Calculated properties

DFT (PBEsol) run on MnFe2Ni3 in Pmmm, -3.6% biaxial strain in the (100) plane (remark: doubtful) finished: strain energy = 39.24 meV atom⁻¹
DFT (PBEsol) run on Zn3CdSe3Te in Cm, uniaxially strained by -3.6% along [010], zero transverse strain finished: strain energy = 9.783 meV atom⁻¹, tension-positive uniaxial stress = -3.360 GPa
DFT (PBE) run on SnMgSeTe in P4/mmm, under uniaxial strain of -1.5% in the [110] direction finished: strain energy = 2.237 meV atom⁻¹, tension-positive uniaxial stress = -1.675 GPa
PET-MAD-S 1.6+D3(BJ) (machine-learned potential) run on SnZrS2Se2 in P3m1, under uniaxial strain of -1% in the [1-100] direction finished: strain energy = 0.800 meV atom⁻¹, tension-positive uniaxial stress = -1.096 GPa
PET-OMAD-S (machine-learned potential) run on AlScYN3 in Cm, under uniaxial strain of +3% in the [010] direction finished: strain energy = 8.209 meV atom⁻¹, tension-positive uniaxial stress = 7.730 GPa
PET-OMat-S (machine-learned potential) run on In6PNAs2Sb2 in Cm, +2.4% [100]/[010] shear strain finished: strain energy = 1.477 meV atom⁻¹, stress in shear = 0.710 GPa
SevenNet-l3i5 (machine-learned potential) run on Nb2PbSrO6 in P4/mmm, +3% (001) biaxial strain, out-of-plane dimension fixed finished: strain energy = 29.21 meV atom⁻¹, average in-plane stress (tensile positive) = 10.65 GPa
DFT-LDA run on AuLiS in Fddd, +3% (100) biaxial strain finished: strain energy = 5.707 meV atom⁻¹, average in-plane stress (tensile positive) = 1.729 GPa